Calculated properties

- SiSSe (P3m1, no. 156), cell parameters taken from GeSSe: optB88-vdW electron effective mass m* 0.37 m₀
- ordered Mg₀.₅Cd₀.₅S (R3̄m, no. 166), (0001) biaxial strain, ε = -1.5%: PET-OMat-S (machine-learned potential) cell volume per atom 19.0 Å³ per atom
- BaMg₂Sb₂ (P3̄m1, no. 164): RPBE ΔEf -0.77 eV per atom
- CdSnSeTe (P4/mmm, no. 123): PBE computed bandgap 0.00 eV
- TaMoS4 (P-6m2), at 3 GPa: PBE+D3(BJ) mean density of states in a window of roughly ±0.2 eV centred on EF 0.396 states/eV per atom
- Na₅AgF₆ (P2/m, no. 10), +0.8% axial strain in the [100] direction: PBE+D3 (remark: doubtful) harmonic mean of the directional hole effective masses 9.181 m₀
- TiSSe, atomically thin sheet, +2.4% in-plane uniaxial strain perpendicular to the shortest lattice vector, other dimensions fixed: PBEsol E_strain 4.167 meV/atom, uniaxial stress (tension positive) 1.687 N/m
- MnRh₆Co (P6̄m2, no. 187), -2.4% axial strain in the [11̄00] direction: PBE magnetic moment per atom 0.04 μB per atom
- Li₂TaNbO₆ (R3̄, no. 148): PBEsol harmonic mean of the directional hole effective masses 1.716 m₀, G_Hill 99.41 GPa, polycrystalline Young's modulus (Hill) 243.9 GPa, stiffness matrix element C11 270.3 GPa, stiffness matrix element C12 51.69 GPa
- InS, atomically thin sheet, in-plane strain: -0.5%, biaxial: PBE conduction band minimum below the vacuum level 3.75 eV
- AlCu (R3̄m, no. 166): TPSS mean density of states in a window of roughly ±0.2 eV centred on EF 0.330 states/eV per atom, Fermi-surface average of vF 9.421 10⁵ m/s
- A-type Lu₂O₃: PBEsol static dielectric constant 20.1; vs observed: Lu2O3 (Ia-3): static permittivity 12.5 (polycrystal, 298 K)
- Zr2AlN (P63/mmc), +0.8% biaxial strain in the (0001) plane: PET-MAD-S 1.6 (machine-learned potential) cell volume per atom 16.6 Å³ per atom
- GdLaRh₂Hg₄ (Cmcm, no. 63): PBE+U largest single-site spin moment (m_max) 6.920 Bohr magnetons
- Si₂CGe (Pmm2, no. 25), +2.25% shear deformation between [100] and [001]: PBEsol+SOC mean density of states in a window of roughly ±0.2 eV centred on EF 0.143 states/eV per atom
- ordered Hg₀.₅Mg₀.₅Se (P6₃mc, no. 186): PBEsol ΔEf -0.69 eV per atom
- Mg₅ZnO₆ (C2/m, no. 12), +3% shear deformation between [001] and [010]: PBEsol electron effective mass m* 0.33 m₀
- TiCrCSi (R3m), at 6 GPa: PBE length of lattice vector a 2.925 Å, c 18.71 Å, density ρ 5.030 g/cm^3, average nearest-neighbor distance ⟨dNN⟩ 2.134 Å
- RbCaF₃ (Pm3̄m, no. 221): PBEsol bulk modulus 54 GPa; vs observed: bulk modulus 50.33 GPa (perovskite, 298 K, adiabatic, ultrasonic pulse)
- KCrO₂F (P2₁/m, no. 11): PBE+U length of lattice vector a 3.808 Å, cell length b 6.828 Å, c 7.666 Å, β (conventional cell) 103.8 degrees
- NiAs-type PtSn (P63/mmc), +1% uniaxial strain along [11-20]: PBEsol density of states at the Fermi level 0.366 states/eV per atom, Fermi-surface average of vF 9.796 10⁵ m/s, E_strain 0.404 meV/atom, uniaxial tensile stress (negative in compression) 0.511 GPa
- YCu4In (F-43m): LDA ΔEf -0.31 eV per atom
- ordered InP₀.₈As₀.₂ (I4̄m2, no. 119), under biaxial strain of +1.5% in the (001) plane, other dimensions fixed: GFN1-xTB (tight binding) E_strain 4.927 meV/atom, average in-plane stress (σxx + σyy)/2 (tensile > 0) 1.929 GPa
- YIn2AlN4 (I4/mmm): MACE-MPA-0 (machine-learned potential) frequency of the lowest Γ-point optical mode (negative values denote imaginary frequencies) -340.5 1/cm
- BaSrHf₂O₆ (P4/mmm, no. 123), 33% unlike-species pairs, P4/mmm ordering: PET-OMAD-S+D3(BJ) (machine-learned potential) cell volume per atom 13.8 Å³ per atom
- Ta2Nb2CN3 (Cm): PBEsol mean density of states in a window of roughly ±0.2 eV centred on EF 0.315 states/eV per atom
- PtFeCo₃Ni₃ (P4mm, no. 99), (001) biaxial strain, ε = -1.5%: PBE out-of-plane strain ε⊥ for the (001) orientation 1.917 %
- LuTiSeO₆ (P312, no. 149): MACE-MPA-0 (machine-learned potential) bulk modulus 142 GPa
- Hf₅N₅O₂ (C2/m, no. 12): r2SCAN (remark: doubtful: it includes the strain energy of another functional's geometry) ΔEf -2.32 eV per atom
- tetragonal BaTiO₃: WC computed direct gap Eg,dir 2.225 eV; vs observed: smallest direct gap 3.05 eV (tetragonal, single crystal, 298 K, from k^2 extrapolation, optical absorption edge)
- SrSnBr4 (P4/nmm), at 1 GPa: rVV10 electron effective mass m* 0.49 m₀
- ScGa₂AlSe₆ (R3, no. 146): PBE0 computed direct gap Eg,dir 2.338 eV